Computed values

r²SCAN predicts that tetragonal NaAu$_4$In$_2$ in I4/mcm, #140 has a formation energy from the elements of -0.3 eV atom⁻¹.

r²SCAN predicts that hexagonal Ba$_2$Ni$_2$I in P$\bar{6}$m2, #187 has a formation energy from the elements of -0.6 eV atom⁻¹.

r²SCAN predicts that monoclinic Cs$_4$Rb$_2$O in P2$_1$/m, #11 has a formation energy from the elements of -0.5 eV atom⁻¹.

HSE06 gives tetragonal ordered ZnTe$_{0.25}$Se$_{0.75}$ in I$\bar{4}$2m, #121 a formation energy from the elements of -0.8 eV atom⁻¹.

HSE06+D3 predicts that stannite CuZn$_2$InSe$_4$ has a formation energy from the elements of -0.7 eV atom⁻¹.

r²SCAN gives monoclinic Li$_2$ZnF$_4$ in C2/m, #12 a formation energy from the elements of -2.9 eV atom⁻¹.

r²SCAN+U predicts that monoclinic Rb$_3$CuO$_2$ in P2$_1$/c, #14 has a formation energy from the elements of -1.2 eV atom⁻¹.

r²SCAN predicts that Cu3GeS4 in I-42m has a formation energy from the elements of -0.4 eV atom⁻¹.